r2SCAN+rVV10 gives MgCaSb2 [#62] an electronic density of states at the Fermi level N(EF) of 0.09 per eV per atom and a bare electronic specific heat coefficient γ of 0.80 mJ/(mol K²).

HSE06 + SOC predicts that trigonal BaSi2 has an intrinsic Saa(300 K) of -3 μV/K, an intrinsic Saa(600 K) of -8 μV/K, an intrinsic Saa(900 K) of -12 μV/K, an intrinsic Seebeck coefficient along the c axis at 300 K of 5 μV/K, an intrinsic Seebeck coefficient along the c axis at 600 K of 7 μV/K and an intrinsic Seebeck coefficient along the c axis at 900 K of 9 μV/K.

r2SCAN+rVV10 with HSE06 band edges predicts that monolayer BiOI on TaN(110) (remark: the sheet didn't stay whole; this method failed a lab check: a barrier's change between two contacts, against spectra) has a φBn of -0.744 eV.

r2SCAN with HSE06 band edges predicts that antisite Al on the P sublattice in B3 AlP has a ZPL energy for electron capture by the +1 charge state of 1.31 eV, a relaxation energy for electron capture in charge state +1 of 0.38 eV, an average phonon energy ⟨ħω⟩ for electron trapping at a defect of charge +1 of 38 meV, an emission peak energy for radiative electron capture in charge state +1 of 0.92 eV and a free-to-bound emission linewidth at 300 K (electron capture in charge state +1) of 0.36 eV.

r2SCAN meta-GGA predicts that 193Ir Mössbauer spectroscopy of IrNiFe4 [#11] has a ΔEQ(Ir) of 0.44 mm/s, an EFG Vzz (Ir) of 2.76 ×10²¹ V/m² and a ηQ(Ir) of 0.46.

r2SCAN+rVV10 predicts that GaPtBa2 [#160] has a N(EF) with SOC of 0.85 per eV per atom.

r2SCAN + SOC gives V4SbSe8 [#119] an orbital moment per Sb atom (M ∥ c) of -0.003 μ_B and a m_orb(Sb) for M ∥ a of -0.001 μ_B.

r2SCAN+rVV10 with HSE06 band edges predicts that the cubic MgSe (100)/antiperovskite K3AuO (100) interface has a hole barrier from MgSe into K3AuO of 1.43 eV and an electron barrier from K3AuO into MgSe of 2.56 eV.

r2SCAN meta-GGA gives Y3La2N4 [#12] a hull distance of 92 meV per atom, a cohesive energy of the solid of 5.94 eV atom⁻¹, an electronic density of states at the Fermi level N(EF) of 0.21 per eV per atom, a bare electronic specific heat coefficient γ of 4.41 mJ/(mol K²) and a theoretical density of 6.18 g/cm^3.

r2SCAN meta-GGA gives a complex of antisite Ga on the As sublattice and substitutional Se on the As site in ZB GaAs an E(+/0) - E_VBM of 0.04 eV and an E(0/-) - E_VBM of 0.30 eV.

r2SCAN+rVV10 with HSE06 band edges predicts that single-layer BiOBr contacted by Pt (100) (remark: this method failed a lab check: a barrier's change between two contacts, against spectra) has a φBn of -0.269 eV.

r2SCAN with HSE06 band edges gives a Ti self-interstitial in lithium niobate-type TiMgO3 (in the growth that favours it most) (remark: further charges may be stable) a defect formation energy E^f for a mid-gap Fermi level of -2.87 eV.

r2SCAN meta-GGA gives ThCr2Si2-type Co2SrSi2 [#139] a mean CLTE (1000 K) of 10.7 ×10⁻⁶ K⁻¹ and a mean CLTE (1300 K) of 10.8 ×10⁻⁶ K⁻¹.

r2SCAN meta-GGA predicts that Ca2Si5N8 [#9] has an upper-bound estimate of the polarization reversal barrier Eb of 264 meV per atom, a potential-well depth of the polar phase (upper limit) of 66.5 meV per atom, an ideal polarisation reversal field (upper limit) of 306 MV/cm and an E_nonpolar − E_polar of 182 meV per atom.

r2SCAN + SOC predicts that MnCuTe2 [#115] has an orbital moment per Mn atom (M ∥ c) of 0.040 μ_B, an orbital moment per Te atom (M ∥ c) of 0.033 μ_B, a Mn orbital moment for magnetization along [110] of 0.039 μ_B and a Te orbital moment for magnetization along [110] of 0.032 μ_B.

r2SCAN meta-GGA gives Hf2YBa3O9 [#164] a spin wave stiffness D of 618 meV Å² and an exchange stiffness constant of 1.1 pJ/m.

r2SCAN + SOC gives Fe3NiAs8 [P2/m] a m_orb(Ni) for M ∥ [−0.30 0 1] of 0.002 μ_B.

r2SCAN with HSE06 band edges gives an O self-interstitial in tetragonal perovskite HfSrO3 (in the growth that favours it most) (remark: The perfect crystal gains by a distortion that a defect or a carrier set off in another calculation, so it is probably unstable at 0 K, and these numbers are for the undistorted form) a defect formation energy E^f for a mid-gap Fermi level of 1.12 eV.

r2SCAN + SOC predicts that CsMnP [P4/nmm] has a magnetocrystalline anisotropy energy of 0.17 meV per magnetic atom.

r2SCAN+rVV10 predicts that IrNb2Te6 [#12] has an EFG Vzz (Ir) of -12.3 ×10²¹ V/m², a ηQ(Ir) of 0.49, an Ir NQCC (absolute value) of 244 MHz and a highest NQR transition frequency for Ir of 127 MHz.

r2SCAN with HSE06 band edges predicts that substitutional Ta on the Zr site in Zr2BaF10 [#15] has a number of unpaired electrons in the -1 charge state of 2.

r2SCAN meta-GGA gives MnFe2Co3 [P4/mmm] a lowest-energy plasmon of 7.20 eV.

r2SCAN meta-GGA gives the 193Ir Mössbauer spectrum of BaSr2LaIr [P4/mmm] a ΔEQ(Ir) of 3.54 mm/s, an EFG Vzz (Ir) of 22.9 ×10²¹ V/m² and a ηQ(Ir) of 0.00.

r2SCAN + SOC predicts that D019 Co3W has a W orbital moment for magnetization along [210] of 0.012 μ_B and a μ_orb of W (spins ∥ b) of 0.002 μ_B.